DFT results

Q: What does HSE06 hybrid DFT give for H8Mn3P2O12 (P21/c) (remark: not the ground state; without LO-TO splitting)?
A: The top optical phonon is 3414 cm-1.

Task: estimate the MACE-MPA-0 (machine-learned potential) result for Pt7Al3 (C2/m) (remark: without LO-TO splitting).
Answer: top optical phonon 301 cm-1

Q: What does DFT-LDA give for CaMnIrGe2 (I-4m2) (remark: without LO-TO splitting)?
A: The top optical phonon is 271 cm-1.

Q: What does GGA-PBEsol give for Mn2Fe3Pt5 (P4/mmm) (remark: not the ground state; without LO-TO splitting)?
A: The top optical phonon is 262 cm-1.

Q: What does HSE06 hybrid DFT give for In2BiSe (P4/mmm) (remark: without LO-TO splitting)?
A: The top optical phonon is 141 cm-1.

Task: estimate the HISS+SOC result for Ba2Lu2O5 (P4/mmm) (remark: without LO-TO splitting).
Answer: top optical phonon 739 cm-1

Task: estimate the rVV10 result for C4H6I2N2Zn (Cmcm) (external pressure of 1 GPa) (remark: without LO-TO splitting).
Answer: top optical phonon 3071 cm-1

Task: estimate the GGA-PBEsol result for Rh7Zn (Fm-3m) (remark: without LO-TO splitting).
Answer: top optical phonon 264 cm-1

Q: What does GGA-PBEsol give for CuAuAgSn2 (P3m1) (remark: without LO-TO splitting)?
A: The top optical phonon is 185 cm-1.

Task: estimate the GGA-PBEsol result for Al3NAs2 (P-3m1) (remark: without LO-TO splitting).
Answer: top optical phonon 390 cm-1

Task: estimate the rev-vdW-DF2 result for Hf3SSe5 (P31m) (remark: without LO-TO splitting).
Answer: top optical phonon 287 cm-1

Task: estimate the HSE06 hybrid DFT result for Sc4PtPd2Zn (R-3m) (remark: without LO-TO splitting).
Answer: top optical phonon 247 cm-1